At the DFT (r2SCAN) level, N on O's site in amorphous InGaZnO4 of low density (5.24 g/cm³) (at an O site originally bonded to Ga at 1.83 Å, Zn at 1.98 Å, In at 2.05 Å) (remark: a learned potential made the glass; not checked against measurements, and a related check on crystals missed; the RPA puts such levels lower in energy; one site in one model) shows a transition level below conduction band (+1/-1) of 1.14 eV.

According to r2SCAN+rVV10, CaHfO3 in its perovskite form ((001) layer biaxially strained by -1%, P21/m space group) (remark: not checked against measurements) has an effective coordination number of Hf of 6, a largest displacement of Hf from its ideal site of 0.00 Å and a largest displacement of O from its ideal site of 0.64 Å.

According to ωB97M-V//r2SCAN+rVV10, the reaction O-H* + Ru(chd)(CO)3 → O-Ru(CO)3(chd·H)* (Ru(chd)(CO)3 = tricarbonyl(1,3-cyclohexadiene)ruthenium) at a full inhibitor layer of acetic acid (bound by AcOH + OH* → C2H3O2* + H2O; 0.7 per nm²) on methylated amorphous SiO2 with 2.8 Si-CH3/nm² and 1.4 OH/nm² (model of SiOCH) (supercell area of 1.45 nm²) (remark: not checked against measurements; one patch of a glass that a learned potential made; the slab may have a lower form) has a reaction energy (from the separated reactants to the adsorbed products) of 1.79 eV.

According to ωB97M(2)//PBE0-D3(BJ), the gas-phase reaction OsO → Os + O (remark: not checked against measurements; spin-orbit coupling is treated only roughly; a ground state's spin is unsure) has a bond dissociation enthalpy at 298 K of 499.5 kJ/mol.

At the ωB97X-D3(BJ) level, the gas-phase reaction Ru(C2H5)Cp(CO) + SiH3OH → RuH(OSiH3)(C2H5)Cp(CO) (second reactant: a molecular model of a lone silanol, in its smallest model; surface modeled: silica) (remark: a species has a lower, rearranged form) shows a H-O distance (broken bond, in the product) of 2.31 Å, a H-O Mayer bond order (broken bond, in the product) of 0.00, a Ru-H distance (new bond in the product) of 1.58 Å, a Ru-H Mayer bond order (new bond in the product) of 0.76, a Ru-O distance (new bond in the product) of 2.05 Å and a Ru-O Mayer bond order (new bond in the product) of 0.63.

According to HSE06 on r2SCAN+rVV10 geometries, an isolated slab with 8 metal-atom layers built from bulk non-polar Pbcn ZrO2 in the (011) orientation (Miller indices referred to a 5.0 × 5.6 × 5.2 Å cell, clean surface) (remark: not checked against measurements; the Pbcn crystal isn't quite a minimum; the film left that phase as it relaxed, and what it became depends on the search) has an excess energy per surface area (mean of both faces, relative to the crystal) of 1.519 J/m², an energy relative to the bulk monoclinic (P21/c) phase of 567.6 meV per cation and a magnitude of the difference between its faces' vacuum levels of 0.01 eV.

At the RPBE//rev-vdW-DF2 level, the reaction RhH(CO)2* → RhH(CO)* + CO* on Rh(111) (remark: this method puts whole depositions too far uphill) shows a reaction energy (each species adsorbed separately) of 0.05 eV.

At the CCSD(T)//PBE0-D3(BJ) level, the gas-phase reaction Zn(OMe)2 + NH3 → Zn(NH2)(OMe) + MeOH (remark: not checked against measurements; the saddle lies below the separated products; the reactants first form a complex; the barrier from the reactants' complex may be much higher) shows an activation enthalpy at 298 K (one step, from separated reactants) of -15.2 kJ/mol.

At the ωB97M-V without VV10//ωB97X-D3(BJ) level, gaseous BH(NEtMe) (name: (ethylmethylamido)hydridoboron) shows a dipole moment of 2.42 D.

According to r2SCAN+rVV10, scandium-doped ZrO2 in the polar Pca2_1 phase, Sc on 6.25% of cation sites with compensating V_O on 1.56% of O sites ((111) thin film under -1% biaxial strain, one quasirandom Zr30Sc2O63 supercell) has a density of 5.937 g/cm³ and an effective polar phonon frequency of 312 cm-1.

At the DFT-PBEsol level, randomly distributed O interstitials in hexagonal Pd2Si [P-62m] (3.2 defects per 100 lattice sites) (remark: many defects may have changed form on relaxing; a cell changed shape, which a film might not allow) shows a density of 9.44 g/cm³ and a volume change from the perfect crystal with as many sites (uncertain by 0.5 points or more) of 2.3 %.

At the hybrid DFT (HSE06) level, Ge on As's site in monoclinic As2Se3 [P21/c] (on the 4e site with 3 Se neighbours at a mean 2.42 Å, with the pure elements as reservoirs) (remark: not checked against measurements) shows a formation energy with Fermi level in mid gap of 0.24 eV, a most stable charge with Fermi level in mid gap of -1 e, a formation energy with Fermi level at valence band top (charge +1) of -0.39 eV and a formation energy with Fermi level at valence band top (charge -1) of 1.27 eV.